[hybrid DFT (HSE06)] CuRb₂Br₃Cl in Amm2 (remark: not the ground state): magnetization M = 0.1 μ_B/atom
[HISS] SrOBr in C2/m: theoretical minimum vertical band gap = 5.820 eV
[DFT (r2SCAN)] Bi₂In₄Sr in C2/m: volume = 30 Å3/atom
[TPSS] Al₃P₂Sb in P3m1, under uniaxial strain of -0.8% in the [112̄0] direction: elastic strain energy = 0.533 meV atom⁻¹, σ (uniaxial, tension positive) = -0.870 GPa
[DFT-PBEsol] Cu₂RhTa in I4/mmm: lowest optical-branch frequency at the BZ center (negative for an imaginary mode) = 149.7 cm⁻¹, ab-plane electron-phonon resistivity at 300 K = 29.32 μΩ·cm, c-axis electron-phonon resistivity at 300 K = 76.45 μΩ·cm, dimensionless electron–phonon coupling λ_el-ph = 0.744, electronic mean free path at T = 300 K = 4.750 nm
[r2SCAN-L] Al₆Ga₂Ni in P6̄2m: enthalpy of formation = -0.2 eV/atom
[HSE12] BiSnCu in F4̄3m, at a pressure of 4.5 GPa: theoretical band gap E_g = 0.0 eV
[hybrid DFT (HSE06)] NbRuCo2 in P4/mmm: K_0 = 276 GPa
[DFT (r2SCAN)] Cu₄SiGeS₆ in Cm: lowest optical-branch frequency at the BZ center (negative for an imaginary mode) = 67.52 cm⁻¹
[hybrid DFT (HSE06)] SnHfO3 in R3m: volume = 14 Å3/atom
[PET-OMat-S (machine-learned potential)] ThNa₂As₂ in P3̄m1, (112̄0) plane strained biaxially by +1.2%: elastic strain energy = 1.888 meV atom⁻¹, mean in-plane normal stress in the tension-positive convention = 0.924 GPa
[WC] SnZnLi₂S₃Se in P1: theoretical minimum vertical band gap = 1.934 eV
[MACE-MPA-0 (machine-learned potential)] Si₄S₇O in P1, fixed Ge₄S₇O cell (remark: without LO-TO splitting): highest phonon wavenumber at q = 0 (without LO–TO splitting) = 897 cm⁻¹
[HSE06+D3(BJ)] Zr₂SSe₂Te in Cm, uniaxially strained by -1.5% along [010], zero transverse strain: DOS near E_F (about ±0.2 eV) = 0.062 states/eV per atom, elastic strain energy = 2.051 meV atom⁻¹, σ (uniaxial, tension positive) = -1.764 GPa
[SevenNet-0 (machine-learned potential)] Cd₃Se₂Te in P3m1, (0001) plane strained biaxially by +1.5%: elastic strain energy = 2.402 meV atom⁻¹, mean in-plane normal stress in the tension-positive convention = 0.788 GPa
[optB88-vdW] IrTiGe in P6̄m2, under uniaxial strain of +1.5% in the [0001] direction: DOS near E_F (about ±0.2 eV) = 0.745 states/eV per atom, mean Fermi velocity ⟨v_F⟩ = 3.779 10⁵ m/s, elastic strain energy = 3.573 meV atom⁻¹, σ (uniaxial, tension positive) = 4.198 GPa